DFT results

When ZrV₃Ru₄ in Im3̄m is calculated with HSE06 hybrid DFT, the net moment is 0.40 μB/atom.
We ran HSE06 hybrid DFT on ordered In₂S₂Te₀.₅Se₀.₅ in Imm2 and found that its energy of mixing from In2S2Te and In2S2Se in the I41md structure is 0.920 meV/atom.
We ran PET-OMAD-S (machine-learned potential) on CuAgZnGeS₄ in I4̄ and found that its lowest optical phonon at the zone centre (negative if imaginary) is 60.08 cm⁻¹.
We ran GFN1-xTB (tight binding) on lead diselenide in I4/mcm (uniaxial ε_[100] = +1.5%, ε⊥ = 0) (remark: without LO-TO splitting) and found that its top optical phonon is 297 cm-1.
When LaCoP in I41md (+0.8% biaxial strain in the (001) plane) is calculated with PET-OMat-S (machine-learned potential) (remark: without LO-TO splitting), the top optical phonon is 320 cm-1.
When NbAu₂ in P6/mmm is calculated with r2SCAN+rVV10, the density of states within about 0.2 eV of the Fermi level is 0.291 states/eV per atom and the mean Fermi velocity is 6.550 10⁵ m/s.
We ran DFT-LDA on ordered GaSb₀.₅As₀.₅ in Cm and found that its energy of mixing from GaAs and GaSb in the P63mc structure is 30.33 meV/atom.
When lucabindiite (KAs₄O₆Cl) is calculated with DFT (PBEsol), the lowest optical phonon at the zone centre (negative if imaginary) is 11.66 cm⁻¹.